At the transition-state theory on r2SCAN+rVV10 level, the reaction Mo(CO)6 → Mo(CO)5* + CO on Si-CH3-terminated amorphous SiO2 (4.1 groups per nm²) (A = 1.45 nm², P = 10 Pa) (remark: this method missed its lab check on sticking probabilities; may include the release of crowding strain; one patch of a glass that a learned potential made; the slab may have a lower form) shows a log10 of the net rate per site in s⁻¹ at 150 °C, for this reaction in the absence of competing ones of -9.6, a log10 of the net rate per site in s⁻¹ at 250 °C, for this reaction in the absence of competing ones of -7.6, a log10 of the net rate per site in s⁻¹ at 350 °C, for this reaction in the absence of competing ones of -6.3 and a log10 of the net rate per site in s⁻¹ at 450 °C, for this reaction in the absence of competing ones of -5.2.